Calculated properties

AsCdGaS (R3m), Br on the S site, 1/13 substitution; r²SCAN; lattice parameter a 4.071 Å; c-axis length 20.32 Å; ⟨d⟩ from the doped site to its 4 NNs 2.807 Å; ΔV/V (per-atom volumes) 1.683 %
Ir4Nb5Rh (P4/mmm), Pt on the Rh site, 1/4 substitution; r²SCAN; energy of substitution -0.6 eV
CuTi5(100) surface (Cmmm), d_slab = 8.0 Å; HSE; average DOS within approximately ±0.2 eV of the Fermi level 0.851 states/eV per atom
BeCu2I4 (I-42m), neutral I self-interstitial, simulation box of 35 atoms; r²SCAN; net spin magnetisation per cell 1 Bohr magnetons; max. atomic spin moment ms 0.185 Bohr magnetons